Q: What does GGA-PBEsol give for a neutral missing Sc atom (10-fold site) in triclinic Sc3Si5 (P1, triclinic) (32-site supercell, μ_Si at the Si-rich limit)?
A: The formation energy is 1.91 eV.

Q: What does r2SCAN-L give for a neutral Mo-on-Zr antisite in cubic Zr2MoRh (Fm-3m, cubic) (32 atoms per supercell, pure elements as reference)?
A: The formation energy is 0.63 eV.

Task: estimate the rev-vdW-DF2 result for a neutral missing W atom (site 2 of 8) in trigonal ordered Ta0.75Nb0.25W2 (P3m1, trigonal) (36 atoms per supercell, pure elements as reference) (remark: doubtful: it includes the strain energy of another functional's geometry).
Answer: formation energy 4.66 eV

Q: What does TM give for a neutral Sb vacancy (site 3 of 5) in Ga4Al6P5Sb5 (P1) (40-atom cell, from the pure elements) (remark: doubtful: it includes the strain energy of another functional's geometry)?
A: The formation energy is 3.12 eV.

Q: What does SOGGA11 give for a neutral Ti-on-Sc antisite in rhombohedral Sc3Ti5N8 (R-3m, rhombohedral) (32 atoms per supercell, pure elements as reference) (remark: doubtful: it includes the strain energy of another functional's geometry)?
A: The formation energy is 0.19 eV.

Task: estimate the mBEEF result for a neutral Si-on-Pt antisite in rhombohedral Ca2PtSi (R3m, rhombohedral) (28 atoms per supercell, pure elements as reference) (remark: doubtful: it includes the strain energy of another functional's geometry).
Answer: formation energy 1.58 eV

Q: What does r²SCAN give for a neutral missing Te atom (site 2 of 3) in rhombohedral BeHg6Te7 (R3, rhombohedral) (28 atoms per supercell, pure elements as reference) (remark: doubtful: it includes the strain energy of another functional's geometry)?
A: The formation energy is 1.80 eV.

Task: estimate the HSE result for a neutral missing Pt atom (site 2 of 2) in orthorhombic WPt3 (Pmmn, orthorhombic) (32-site supercell, μ_W at the W-rich limit) (remark: doubtful: it includes the strain energy of another functional's geometry).
Answer: formation energy 1.75 eV

Task: estimate the HSE result for a neutral H interstitial defect in cubic TaMo15 (Pm-3m, cubic) (32-site supercell, μ_Ta at the Ta-rich limit) (remark: doubtful: it includes the strain energy of another functional's geometry).
Answer: formation energy 0.40 eV

Task: estimate the MS0 result for a neutral missing H atom in trigonal Cs3H2Br (P-3m1, trigonal) (24 atoms per supercell, pure elements as reference) (remark: doubtful: it includes the strain energy of another functional's geometry).
Answer: formation energy 0.91 eV

Task: estimate the r2SCAN+rVV10 result for a neutral missing As atom in monoclinic Al6P4AsSb (Pm, monoclinic) (48 atoms per supercell, pure elements as reference) (remark: doubtful: it includes the strain energy of another functional's geometry).
Answer: formation energy 4.38 eV

Task: estimate the rev-vdW-DF2 result for a neutral missing Ti atom (site 3 of 3) in monoclinic ordered Hf0.5Ti1.5CSi (Pm, monoclinic) (32 atoms per supercell, pure elements as reference) (remark: doubtful: it includes the strain energy of another functional's geometry).
Answer: formation energy 4.35 eV

Q: What does HSE give for a neutral missing Pd atom (next to 12 Pd) in cubic FePd7 (Fm-3m, cubic) (32-site supercell, μ_Fe at the Fe-rich limit) (remark: doubtful: it includes the strain energy of another functional's geometry)?
A: The formation energy is 1.23 eV.

Task: estimate the MACE-MPA-0 (machine-learned potential) result for a neutral missing Co atom (site 2 of 2) in tetragonal Co2PdNi (I-4m2, tetragonal) (32 atoms per supercell, pure elements as reference).
Answer: formation energy 1.34 eV

Task: estimate the rVV10 result for a neutral Pt vacancy (site 3 of 3) in HfPt3Se5Te3 (P3m1) (36-atom cell, from the pure elements).
Answer: formation energy 2.22 eV

Task: estimate the SevenNet-l3i5 (machine-learned potential) result for a neutral Sb vacancy (site 2 of 2) in AgAu2InSb2 (P-4m2) (24-atom cell, from the pure elements).
Answer: formation energy 0.68 eV

Task: estimate the HSE result for a neutral Mg vacancy (13-fold site) in Mg2ZrRh (P4mm) (32-atom cell, from the pure elements) (remark: doubtful: it includes the strain energy of another functional's geometry).
Answer: formation energy 1.70 eV

Q: What does mBEEF give for a neutral missing P atom (next to 2 Al and 2 In) in monoclinic ordered In0.4Al0.6P0.4As0.6 (Cm, monoclinic) (30 atoms per supercell, pure elements as reference) (remark: doubtful: it includes the strain energy of another functional's geometry)?
A: The formation energy is 3.62 eV.

Task: estimate the HSE result for a neutral missing O atom (site 3 of 4) in hexagonal Sn6GeO8 (P63mc, hexagonal) (30 atoms per supercell, pure elements as reference).
Answer: formation energy 3.64 eV

Task: estimate the r2SCAN+D4+SOC result for a neutral Zn interstitial in Zn6S5Se (C222) (24-atom cell, from the pure elements) (remark: doubtful: it includes the strain energy of another functional's geometry).
Answer: formation energy 3.35 eV

Q: What does mBEEF give for a neutral missing Nb atom (site 2 of 4) in tetragonal Nb7Mo (P4/mmm, tetragonal) (32-site supercell, μ_Nb at the Nb-rich limit) (remark: doubtful: it includes the strain energy of another functional's geometry)?
A: The formation energy is 3.05 eV.

Task: estimate the PET-MAD-S 1.6 (machine-learned potential) result for a neutral missing In atom (6-fold site) in rhombohedral ordered Sn0.5Ge0.5In2Se4 (R3m, rhombohedral) (28 atoms per supercell, pure elements as reference).
Answer: formation energy 1.60 eV

Q: What does GGA-PBEsol give for a neutral Cu vacancy in AuAgCu2 (Pmmm) (32-atom cell, from the pure elements)?
A: The formation energy is 0.59 eV.

Q: What does WC give for a neutral F self-interstitial in tetragonal Rb2CrF5 (P4/mmm, tetragonal) (32 atoms per supercell, pure elements as reference) (remark: doubtful: it includes the strain energy of another functional's geometry)?
A: The formation energy is -1.39 eV.